Simulation summary

Sn2TaNbO7 in Cm, uniaxial strain ∥ [001]: +3%, transverse dimensions constant
functional: r²SCAN
remark: doubtful: two programs disagree under PBEsol
longest Sn–neighbour distance in the first coordination sphere: 2.731 Å

Rb4ZnSb2 in R-3m
functional: HSE
volume: 48.5 Å³ per atom

YRh2NiB in P4/mmm, uniaxial strain ∥ [100]: +2%, transverse dimensions constant
functional: GGA-PBEsol
remark: without LO-TO splitting
ω_max(Γ): 548 cm⁻¹

Cd4ZnS3Te2 in R3m
functional: GGA-PBEsol
remark: without LO-TO splitting
ω_max(Γ): 308 cm⁻¹

TiNbPd2 in P4/mmm
functional: GGA-PBEsol
calculated band gap Eg: 0.00 eV

ZnCN2 in R-3m
functional: rVV10
remark: doubtful: it includes the strain energy of another functional's geometry
formation energy: -0.09 eV/atom

RbBrF2 in R-3m, under biaxial strain of -0.75% in the (0001) plane
functional: r²SCAN
cell parameter a: 4.582 Å
lattice parameter c: 17.75 Å
density ρ: 3.140 g/cm3
average nearest-neighbour interatomic distance: 2.188 Å
minimum first-shell coordination distance d_min of Rb: 2.821 Å
longest Rb–neighbour distance in the first coordination sphere: 2.821 Å

V4GeSn3 in Amm2
functional: r²SCAN
wavenumber of the lowest-lying optical phonon at the Brillouin zone centre (negative if imaginary): -89.87 cm⁻¹